| formula | symmetry | case | functional | result |
|---|---|---|---|---|
| RbK4CuO2S | P4/mmm, #123 | - | HSE06 | theoretical bandgap energy 2.66 eV |
| Ir2AgAuSn8 | I4/mmm, #139 | - | r2SCAN+SOC | DOS near E_F (about ±0.4 eV) 0.392 states/eV per atom |
| NbTiAl10 | P312, #149 | - | PBEsol | phonon-limited in-plane resistivity ρ_ab at 300 K 65.18 micro-ohm cm; 300 K lattice-scattering resistivity along c 64.25 micro-ohm cm; electron-phonon interaction constant lambda 0.667; mean free path l_e of conduction electrons at 300 K 2.761 nm |
| Mg4SSe3 | Pm-3m, #221 | -1% [001] uniaxial strain | PBEsol | frequency of the lowest Γ-point optical mode (negative values denote imaginary frequencies) 78.31 cm⁻¹; average ε_∞ 6.387; polarization-averaged long-wavelength refractive index 2.527 |